DFT results

GW (G0W0 from r²SCAN) gives Li₂Tl₂STe₃ (C2) (under biaxial strain of -1% in the (001) plane) a computed band gap of 1.54 eV. DFT (r2SCAN) predicts that TiCd2 (P6/mmm) has a density of 7.680 g/cm³, a mean distance to the nearest neighbour of 2.834 Å, a lattice constant a of 4.757 Å, a lattice constant c of 3.009 Å and a mean distance from the Cd site to its 11 nearest neighbours of 3.004 Å. SevenNet-l3i5 (machine-learned potential) gives K2PCl5 (I4mm) a formation energy of -1.30 eV per atom. AM05 gives CdZn₃S₃Se (R3m) a hole mass (harmonic mean over directions) of 0.368 m_e. HSE12 gives Ge₃TeSe₈ (R3̄m) a computed band gap of 0.00 eV. DFT (r2SCAN) gives W₂Ni (I4/mcm) a volume of 14.0 Å³ per atom. HISS predicts that Cd3Al3Sb3SO2 (Cm) has a volume of 23.7 Å³ per atom. DFT-PBEsol predicts that Sc2RuAg2 (I4/mmm) (remark: without LO-TO splitting) has a highest zone-center phonon frequency of 302 cm⁻¹. BLYP gives YTlSnI₆ (P312) a computed band gap of 2.84 eV. rVV10 predicts that SnBr₂I₂ (C2/c) has a formation energy of -0.82 eV per atom. DFT (LDA) predicts that KNaIn₂I₂Br₂ (P2/m) has a highest zone-centre vibration of the computed cell of 166.5 cm⁻¹. DFT (r2SCAN) predicts that HgBe4S5 (I-4m2) (-1% uniaxial strain along [110]) has a lowest optical phonon at the zone centre (negative if imaginary) of 25.81 cm⁻¹, a mean electronic relative permittivity of 5.671 and a long-wavelength refractive index (mean over directions) of 2.381. HSE12+SOC gives Lu5ScWO12 (P1) (on the lattice of YLu5WO12) a computed band gap of 4.87 eV. HSE06+BSE predicts that CdPbF₆ (R3̄) has a binding energy of the lowest direct exciton of 1.322 eV, an energy of the lowest bright exciton of 3.471 eV and a refractive index at 589 nm with excitons of 1.699. DFT (r2SCAN) predicts that Pb2SnS2Te (P-3m1) (at 4 GPa) has a lattice constant a of 4.227 Å, a lattice constant c of 10.31 Å, a density of 7.548 g/cm³, a mean distance to the nearest neighbour of 2.943 Å, a shortest distance from Sn to its first shell of neighbours of 2.878 Å and a longest distance from Sn to its first shell of neighbours of 2.878 Å. optB86b-vdW+SOC predicts that Pd₇Li (Fm3̄m) (same cell size and shape as Pd₇Ni) has a density of states within about 0.2 eV of the Fermi level of 1.485 states/eV per atom. hybrid DFT (HSE06) gives InAl₃P₂Sb₂ (R3m) ((0001) biaxial strain, ε∥ = +1.5%, ε⊥ = 0) a mean distance to the nearest neighbour of 2.501 Å, a shortest distance from Al to its first shell of neighbours of 2.368 Å and a longest distance from Al to its first shell of neighbours of 2.671 Å. r²SCAN+rVV10 gives GeSb2S4 (R-3m) (remark: without LO-TO splitting) a highest zone-center phonon frequency of 294 cm⁻¹. DFT-PBEsol predicts that Cu₂HgSiSe₂Te₂ (C2) has a bulk modulus of 62 GPa. DFT (r2SCAN) predicts that AgCuHgSiSe₄ (I4̄) has a volume of 24.1 Å³ per atom. DFT (LDA) predicts that ScTl₂InCl₆ (R3) (remark: doubtful: it includes the strain energy of another functional's geometry) has a formation energy of -1.51 eV per atom. PET-MAD-S 1.6 (machine-learned potential) gives Sn₇C (P4̄3m) (shear strain of +4.5% between the [001] and [110] directions) an energy relative to the unstrained cell of 5.039 meV/atom and a shear stress of 1.187 GPa. vdW-DF2 gives Rh₃Al (Pm3̄m) a formation energy of -0.46 eV per atom. DFT-PBEsol predicts that Cu₃Sn (P6₃/mmc) (under biaxial strain of -1.5% in the (112̄0) plane) has a computed band gap of 0.00 eV. Measurements on unstrained Cu3Sn (phase not stated) find a band gap of 0 eV (a metal, no gap).